Ag2BaSe2 (I41/amd) was studied in r2SCAN+rVV10, where its hole effective mass in the heaviest direction equals 1.55 m₀, its vertical energy spacing from the valence band edge to the next band below equals 0.00 eV, its minimum energy separation to the next conduction band for states near the CBM equals 0.00 eV, its smallest energy separation to the next band among states near the valence band maximum equals 0.00 eV, its energy separation between the CBM and the opposite-spin conduction band edge equals 0.00 eV and its energy separation between the VBM and the opposite-spin valence band edge equals 0.00 eV. Within DFT (r2SCAN), PtIr4NiHf2 (P4/mmm) is found to have a ρ of 19.06 g/cm^3, a cohesive energy of 7.27 eV per atom and a D(EF) of 0.508 per eV per atom. Within r2SCAN+rVV10, VLi3S4 (I-42m) is found to have a ρ of 2.05 g/cm^3, an energy above the convex hull of competing phases of 29 meV/atom and a cohesive energy of 3.99 eV per atom. Within r2SCAN+rVV10, K3Nb2Cl15 (C2) is found to have a volume of 28 Å^3/atom. Within r2SCAN+rVV10, NHF6 (I-4m2) is found to have a volume of 15 Å^3/atom. Within r2SCAN+rVV10, HfNa2Se3 (C2/m) is found to have a ρ of 5.49 g/cm^3, an energy above the convex hull of competing phases of -130 meV/atom and a cohesive energy of 4.37 eV per atom. Zn4Y3CsTe2 (R3m) was studied in DFT (r2SCAN), where its computed E_gap equals 0.0 eV. BaSnH (Cmcm) was studied in PBEsol, harmonic, where its softest optical mode frequency at q = 0 in GGA-PBEsol (negative if unstable) equals 52 1/cm, its highest zone-centre vibrational frequency in PBEsol neglecting LO–TO splitting equals 799 1/cm, its minimum phonon wavenumber over wave vectors that double the unit cell (DFT-PBEsol, negative when imaginary) equals 25 1/cm, its PBEsol minimum phonon frequency ω_min (negative if imaginary, otherwise set to 0) equals 0 1/cm, its PBEsol highest phonon frequency ω_max equals 829 1/cm and its average phonon frequency (PBEsol) equals 296 1/cm. Within DD-r2SCANH with spin-orbit coupling, WNbK3O7 (Cmc21) is found to have a computed E_gap of 4.1 eV. Os3Lu8O12F24 (P-4m2) was studied in HSE06, on the structure from r2SCAN, of the electrons alone, at long wavelengths, where its n (HSE06) equals 1.480 and its birefringence at the HSE06 level equals 0.005. Within derived from perturbation theory for the dielectric response (r2SCAN), SnHgPbTe3 (R3m) is found to have a refractive index for light polarised along the slowest principal axis of 4.58 and a ⟨Z*⟩(Pb) of 4.21 e. HgSi2O4 (Imma) was studied in DFT-PBE (remark: or more), where its hole effective mass in the heaviest direction equals 50 m₀. Within DFT (r2SCAN), CuHfSiP (P4/nmm) is found to have a volume of 15 Å^3/atom. Within DFT (r2SCAN), Ti4La4SrO15 (P-3c1) is found to have a low-frequency dielectric constant of 74. In the lab, Ti4La4SrO15 (P-3c1) shows a static permittivity of 43.7 (ceramic, microwave frequency). Within phonons alone in PBEsol, at 300 K, LuIn2 (P6/mmm) is found to have an electron MFP at 300 K of 8.0 nm. YB6 (Pm-3m) was studied in DFT (r2SCAN), where its volume equals 10 Å^3/atom.